Calculated properties

Q: What does DFT (r2SCAN) give for C2Cl4N3Bi in Cmcm?
A: The DOS within ~0.4 eV of E_F is 0.480 states/eV per atom.

Task: estimate the SG4 result for V6Ni3Pt in Amm2 (at 8 GPa).
Answer: DOS within ~0.2 eV of E_F 0.947 states/eV per atom

Task: estimate the WC result for Pb2CdSn3S6 in C2/m (remark: doubtful).
Answer: effective mass of electrons 0.16 m0

Q: What does DD-RSH-CAM give for ordered Ga0.25Al0.75P in Pmm2?
A: The computed band gap is 2.31 eV.

Task: estimate the SevenNet-0 (machine-learned potential) result for Ti3B2O in C2/c.
Answer: formation energy per atom -1.21 eV per atom

Q: What does DFT (r2SCAN) give for InBi2 in P6/mmm (uniaxial strain ∥ [1-100]: +1.6%)?
A: The DOS within ~0.2 eV of E_F is 0.486 states/eV per atom and the Fermi-surface average of v_F is 10.63 10⁵ m/s.

Q: What does PBEsol+D3 give for Ga5Al3N8 in R3m?
A: The computed direct band gap is 2.233 eV.

Q: What does DFT (r2SCAN) give for MnPt2Ni8 in C2/m?
A: The formation energy per atom is -0.12 eV per atom.